DFT results

Compound, Symmetry, System, Functional, Remark, D(E) averaged from about 0.4 eV below to about 0.4 eV above EF [states/eV per atom]
AlGaIr4Be2, R-3m, "aluminum-site germanium, substitution level 1/4", DFT-r2SCAN, "doubtful: the average over energy may be far from the value at the Fermi level itself, and can even change the other way", 0.212
MoTi3N2, Imm2, "neutral molybdenum-on-titanium antisite defect (site 3 of 3), in-plane biaxial strain of -3%, (001)-oriented ({001} in the tetragonal setting), supercell size 30 atoms", DFT-PBE, -, 0.679
MoW3Si8, P2/m, "neutral tungsten vacancy (site 2 of 2), 24 atoms per supercell", DFT-PBEsol, -, 0.111
TaTiCN, R3m, -, DFT-PBEsol, -, 0.329
PtRh, R-3m, "neutral oxygen interstitial, 32 atoms per supercell", optB88-vdW, -, 1.487
CuYAs2, P4/nmm, "neutral arsenic self-interstitial, 32 atoms per supercell", DFT (LDA), -, 0.303
Si2CGe, P3m1, "neutral Si-on-Ge antisite (site 1 of 3), 36-atom cell", DFT-r2SCAN, -, 0.167
IrRh2, P-3m1, under -1.6% of biaxial strain in the (0001) plane ({111} on the underlying cubic axes), DFT-PBE, -, 1.236